DFT results

| crystal | space group | functional | K$_{0}$ [GPa] |
|---|---|---|---|
| Sn$_{6}$CuCo | R-3 | DFT-PBEsol | 69 |
| Al$_{5}$Co$_{2}$Nb | I4/mmm | PET-OMat-S (machine-learned potential) | 136 |